DFT results

* Ia-3 In2O3 with 9.5×10²⁰ Re atoms/cm³ occupying 3.12% of the In positions, ordered array of neutral impurities, 6 nearest-neighbor O, pure host's r2SCAN lattice, local symmetry -3, spin-orbit coupling neglected: LAK on r2SCAN geometries (remark: the same calculation in HSE06 missed its lab check) Fermi level position above the VBM 3.131 eV, optical band gap widening 1.221 eV, m*e,opt 0.406 m0, bare free-carrier plasmon energy 1.80 eV
* C [Fd-3m], S substitutional adjacent to a monovacancy, charge -1, spin 1/2, about D3d symmetry, nucleus: C with 4 C at 1.54 to 1.56 Å, 3.13 Å from the atom with the most spin, mean of 6 alike: HSE06 A_iso(¹³C) 8.68 MHz, ¹³C anisotropic hyperfine parameter b (A∥ = a + 2b) 2.06 MHz, N↑ − N↓ in the atom's Voronoi cell 0.017 electrons, s-projected spin magnetization within the atom's PAW sphere 0.001 electrons, local p-channel spin population (PAW-sphere projection) 0.007 electrons
* bare Ta(110), surface Ta atom (bonded to 10 Ta, and to O of the adsorbate; level with the adsorbate-free surface's top heavy atom; one of 3 alike) beside the adsorbed product of the step Ru(dmbd)(CO)3 → Ru(dmbd)(CO)2* + CO* (dmbd = 2,3-dimethylbutadiene), coverage 0.81 per nm²: r2SCAN on r2SCAN+rVV10 geometries (remark: the product may have lower forms) range (max − min) of Ta 4f7/2 shifts over like atoms in the initial-state approximation 0.06 eV
* aqueous H2O2 oxidation of Si(OH)2F-CH2SiH3 at its Si-C bond (cluster model of SiC or SiCO), 1 M etchant, +3 explicit H2O, multi-step oxidation: r2SCAN-D4/SMD//B3LYP-D4 (remark: this method missed its lab check) ΔGRC relative to isolated reactants (T = 25 °C) 14.4 kJ/mol, ΔG(separated reactants → intermediate adduct) at 25 °C 53.6 kJ/mol, relative free energy of the second TS (reference: separated reactants), C–O bond forming as the Si–C and O–O bonds break, with transfer of H, 25 °C 90.6 kJ/mol, Gibbs energy ΔG of the post-reactive complex relative to the reactants at infinite separation (25 °C) -296.4 kJ/mol
* fragmentation SiCl2OCH3(a) → CH3O(a) + SiCl2(a) on (210)-oriented HfSi with silicon termination (axis convention b < c < a): r2SCAN+rVV10//rev-vdW-DF2 (remark: not checked against measurements) ΔE of reaction with adsorbates at infinite separation 0.27 eV
* 4H-SiC, P atom occupying a C lattice site adjacent to a C interstitial, C(h) site, total magnetization 0 μ_B (q = +1) and 1 μ_B (q = 0): HSE06 (remark: may be a broken-symmetry spin state; it has rearranged away from the named sites; such values missed their lab check) ΔE_rel at q = +1, initial geometry q = 0 1.19 eV, dimensionless Huang–Rhys coupling constant S for the defect relaxing in charge state +1 from its charge 0 geometry 28, 1D effective phonon energy ħΩ, charge +1, +1/0 CCD 40 meV, ΔE_rel at q = 0, initial geometry q = +1 0.60 eV, dimensionless Huang–Rhys coupling constant S for the defect relaxing in charge state 0 from its charge +1 geometry 11, 1D effective phonon energy ħΩ, charge 0, +1/0 CCD 52 meV
* bixbyite Y2O3, Sb atom occupying an Y lattice site, charge -3, spin 1/2, on the Y site with 6 O at a mean 2.28 Å, about C2 symmetry, nucleus: Y with 6 O at 2.18 to 2.37 Å, 3.29 Å from the atom with the most spin, mean of 2 alike: PBEsol on HSE06 geometries (remark: this charge is never the stable one; the isotropic part lacks core polarization) isotropic hyperfine constant a of yttrium-89 -6.81 MHz, anisotropic ⁸⁹Y hyperfine parameter b (A∥ = a + 2b) -0.71 MHz
* single N atom inserted into amorphous Ta75Si25, ensemble mean over cells, highest-energy saddle on the easiest percolating route: r2SCAN (remark: a learned potential made the glass) minimum N–host separation 1.90 Å, CN of N 4.7